DFT results

According to harmonic transition-state theory on optB88-vdW//rev-vdW-DF2, the reaction RhCl(CO)2* + H* → Rh(CO)2* + HCl* on Si-terminated MnP-type RhSi(011) (axes b < a < c) (remark: the same calculation in rev-vdW-DF2 missed its lab check on barriers) has a log10(kf/s⁻¹) at 200 °C, per site at unit coverages of 0.7, a log10(kf/s⁻¹) at 300 °C, per site at unit coverages of 3.2, a log10(kf/s⁻¹) at 400 °C, per site at unit coverages of 5.0 and a common logarithm of the rate constant of the back reaction in s⁻¹ per site, at 300 °C and unit coverages of 6.8.

According to r2SCAN meta-GGA, an O atom (neighbours Ga at 1.90 Å (which has 4 O), Zn at 1.96 Å (3 O), Zn at 1.99 Å (3 O), Zn at 2.00 Å (4 O); 2.55 Å from the defect) at an O vacancy (charge +1; the missing O was bonded to 1 Ga and 3 Zn; nearest metals Zn at 1.9 Å, Zn at 1.9 Å, Ga at 2.0 Å, Zn at 2.1 Å and Zn at 3.7 Å) in a-GaZnO (Ga:Zn = 1:1) (remark: not checked against measurements; a learned potential made the glass; this form is never the stable one in HSE06) has a Fermi contact coupling A_iso of ¹⁷O of -62.1 MHz, a smallest-magnitude principal value of the ¹⁷O hyperfine tensor of -51.5 MHz, a ¹⁷O hyperfine tensor eigenvalue of second-largest magnitude of -51.9 MHz and a ¹⁷O hyperfine principal value (largest in magnitude) of -82.7 MHz.